Calculated properties

Task: estimate the HSE06-D3(BJ)//r²SCAN+rVV10 with a CCSD(T) cluster correction result for the etch step (*Si)3Si(OH) + HCl(g) → (*Si)2SiCl(OH) + *SiH (HCl breaking the Si-Si back bond) on fully OH-capped Si(111) (1:1 ratio of OH to top-layer Si) (lateral cell size: 1.15 nm²) (remark: r2SCAN+rVV10 missed its lab check on barriers; a higher saddle may lie on the way; a lower path may exist; the saddle covers only a later part of the step; the saddle covers only part of the step).
Answer: energy barrier for the reverse reaction 1.43 eV

Q: What does r²SCAN+rVV10 give for the band of the C-H stretch of CH bonded to two C and Co (5 modes per cell) at the reacting site after the step CoCp(CO)2 → Co(C5H5)(CO)* + CO* on clean Ru(0001) (slab model with a cell area of 1.0 nm²) (remark: not checked against measurements; the product may have lower forms)?
A: The infrared intensity I_⊥ (per cell, field perpendicular to the surface plane) is 0.5 km/mol.

Q: What does rev-vdW-DF2 give for the reaction MoCl5* → MoCl4* + Cl* on Mo(321) precovered with 10.8 H per nm² (1.11 nm² cell) (remark: this method missed its lab check on clean surfaces' barriers; it may split as it lands; the saddle has no imaginary mode on a rigid slab; the layer rearranges into a higher form than its reference, and a lower one may exist; further bonds break past the saddle)?
A: The activation energy (E_a) relative to the adsorbed reactant state is 0.25 eV.

Q: What does ωB97M-V/SMD//B3LYP-D4 give for the aqueous-phase oxidation of In(OH)2(H2O)-AsH2 (a model cluster for InAs) with H2O2 at the In-As bond (multi-step oxidation in 1 M etchant, no added explicit water molecules) (remark: this method missed its lab check; B3LYP-D4 and ωB97M-V disagree, so the saddle may be misplaced; probably too high, as this functional overestimates saddles with a long O-O bond; the metal has fewer neighbors than in many solids, so may react far more easily than its film; the metal may hold too few waters; ωB97M-V's barriers on metals are below measured ones)?
A: The gas-phase electronic term ΔE‡_gas of the Gibbs energy of activation at 25 °C is 93.6 kJ/mol, the implicit-solvent correction to the activation free energy at 25 °C is 1.6 kJ/mol, the zero-point vibrational energy (ZPVE) contribution to the Gibbs energy of activation at 25 °C is -3.8 kJ/mol, the thermal correction to ΔH‡ at 25 °C (ZPE not included) is 3.3 kJ/mol and the −TΔS‡ at 25 °C is 33.2 kJ/mol.